First-principles data

Calculations on Sc3CoAu2 (space group P4/mmm, no. 123) with MACE-MPA-0 (machine-learned potential) yield a compression modulus of 93 GPa.
With rev-vdW-DF2, we obtain for NbMo3Se6Te2 (space group P3m1, no. 156) (-0.8% (0001) biaxial strain) a computed band gap Eg of 0.00 eV.
With hybrid DFT (HSE06), we obtain for BiF3 (space group P6_3/mmc, no. 194) (at 10 GPa) an onset of the high-absorption region (α ≥ 10/μm) of 7.073 eV, a reflectance at 589 nm of 8.344 %, a refractive index n (λ = 589 nm) of 1.812, an optical constant k at λ = 589 nm of 0.000 and an optical constant k at λ = 193 nm of 0.000. When BiF3 (phase not stated) at ambient pressure is measured, the refractive index is 1.74 (at 589 nm).
With M08-SO, we obtain for HgCdSTe (space group R3m, no. 160) a computed band gap Eg of 1.56 eV.
Calculations on pyrochlore Bi2Sn2O7 (space group Fd-3m, no. 227) (uniaxially strained by +2% along [110], zero transverse strain) with M08-SO yield a computed direct gap Eg,dir of 6.504 eV and a median optical transition energy E_med of 10.12 eV.
Calculations on TiPt2 (space group I4_1/amd, no. 141) with MACE-MPA-0 (machine-learned potential) (remark: without LO-TO splitting) yield a highest Γ-point phonon frequency of 260 cm-1.
With DFT (PBEsol), we obtain for Cu3Pd3In2SnSb (space group Pm) (+1% biaxial strain in the (001) plane) (remark: doubtful) a strain energy Es of 1.854 meV/atom.
With MACE-MPA-0 (machine-learned potential), we obtain for Mn2Fe5Ni (space group P4mm, no. 99) an elastic constant C44 of 116.8 GPa, a Poisson's ratio νH in the Hill approximation of 0.282, a longitudinal sound speed in the polycrystalline material of 5.252 km/s, an isotropic aggregate VS of 2.896 km/s and a θD^el of 422.8 K.
Calculations on Fe2Co5Ni (space group I4/mmm, no. 139) with DFT (PBEsol) yield a formation energy per atom of 0.00 eV atom⁻¹.
Calculations on TiPt2Al (space group P4/mmm, no. 123) (-3% biaxial strain parallel to (001), zero out-of-plane strain) with DFT (r2SCAN) (remark: without LO-TO splitting) yield a highest Γ-point phonon frequency of 392 cm-1.
Calculations on RhPdIn2 (space group P4/mmm) (started as P4/mmm (form 2)) with hybrid DFT (HSE06) yield a compression modulus of 149 GPa.
Calculations on W2O5 (space group C2/c, no. 15) with AM05 yield a V/N of 11.7 Å³/atom.